| Compound | Space group | System | Method | Remark | Result |
|---|---|---|---|---|---|
| VNiGa | I4mm, #107 | (110) facet, 7.5 Å film | PBEsol+DMFT | - | largest lasting magnetic moment of any d shell in the paramagnetic regime 0.868 μB; largest instantaneous d-shell moment m_inst 2.133 μB; m*/m_band 1.605 |
| SrCaNF | R3m, #160 | (11-20) facet, 10.8 Å film | DFT (r2SCAN) | - | calculated electronic band gap 1.14 eV |
| Cd2SnO4 | Pbam | (010) surface, 9.9 Å film | hybrid DFT (HSE06) | - | surface energy γ 0.86 J/m^2 |
| Fe3CoPtNi3 | P4mm, #99 | - | DFT (PBEsol) | - | a-axis length 3.543 angstrom; length of lattice vector c 7.255 angstrom |
| BiAlO3 | P4mm, #99 | substitutional cadmium impurity at the aluminum site (CdAl), 1 in 8 | hybrid DFT (HSE06) | - | calculated widest DOS gap near the Fermi level EF 2.856 eV; calculated E_LUMO − E_HOMO 0.000 eV |
| Ag2Cu2In | R-3m, #166 | (10-11) facet, 10.0 Å film | HSE12s | - | work function Φ 3.95 eV |
| Cs2NbSeCl5 | I4mm, #107 | - | DFT (r2SCAN) | - | ΔHf -1.84 eV atom⁻¹ |
| AlB2-type scandium diboride | - | substitutional zinc impurity at the scandium site (ZnSc), 1 in 8 | DFT (r2SCAN) | - | electronic DOS in a window of about ±0.4 eV centered on the Fermi energy 0.247 states/eV per atom |
| RhNiZn2 | P4/mmm | neutral Zn vacancy, 32-atom cell, from the pure elements | DFT (r2SCAN) | - | E_form 2.71 eV |
| La2AgAl7 | P4mm, #99 | neutral lanthanum vacancy (VLa) (next to 16 Al), 40-atom cell, from the pure elements | DFT (r2SCAN) | - | E_form 3.71 eV |
| SrMg6Au4 | P-6m2 | - | PBEsol+D3(BJ) | - | electronic DOS in a window of about ±0.4 eV centered on the Fermi energy 0.438 states/eV per atom |
| FeRhSe2 | P-4m2 | sheet, 1 layer | rVV10 | - | electronic DOS in a window of about ±0.2 eV centered on the Fermi energy 0.490 states/eV per atom |
| Ca2MnI6 | - | substitutional cobalt impurity at the manganese site (CoMn) in a sheet, 1 in 4 | DFT (r2SCAN) | - | electron affinity (EA) 4.98 eV |
| Ag3Zn4Al4 | P-1 | - | DFT (r2SCAN) | - | electronic DOS in a window of about ±0.4 eV centered on the Fermi energy 0.287 states/eV per atom |
| CaPt2In | P6_3/mmc, #194 | - | optB88-vdW | - | electronic DOS in a window of about ±0.4 eV centered on the Fermi energy 0.410 states/eV per atom |
| Al2InAs3 | Cmc2_1, #36 | - | r2SCAN+rVV10 | - | average volume per atom 24.3 Å³ per atom |
| UPAs | P4/nmm | (100) surface, 5.7 Å film | DFT (PBEsol) | - | average nearest-neighbor distance 2.652 angstrom; film thickness t from the outermost nuclear positions 3.836 angstrom; minimum interatomic distance 2.611 angstrom |
| Rb2SrSn2Se4 | C2/m, #12 | substitutional iodine impurity at the selenium site (ISe) (7-fold site), 1 in 12 | DFT (PBEsol) | - | substitutional energy 0.50 eV |
| Hf3Ti2Se8Te2 | Cm, #8 | - | DFT (r2SCAN) | - | electronic DOS in a window of about ±0.4 eV centered on the Fermi energy 0.260 states/eV per atom |
| Ga5NP3As | R3m, #160 | (11-20) facet, 7.5 Å film | DFT (PBEsol) | - | electron affinity (EA) 4.16 eV |
| Hf6FeGe2 | P31m, #157 | neutral hafnium vacancy (VHf) (14-fold site), 27-atom cell | r2SCAN+rVV10 | - | electronic DOS in a window of about ±0.4 eV centered on the Fermi energy 0.814 states/eV per atom |
| AcZn2PN4 | I-42m, #121 | substitutional carbon impurity at the nitrogen site (CN), 1 in 16 | DFT (r2SCAN) | - | substitutional energy 2.97 eV |
| Zn3As2O8 | P-1, #2 | - | hybrid DFT (HSE06) | doubtful: it includes the strain energy of another functional's geometry | ΔHf -1.44 eV atom⁻¹ |
| SnSi3 | P-4m2, #115 | neutral tin-on-silicon antisite defect (SnSi) (site 3 of 5), 24-atom cell, Sn-rich | BLYP | doubtful: it includes the strain energy of another functional's geometry | E_form 1.00 eV |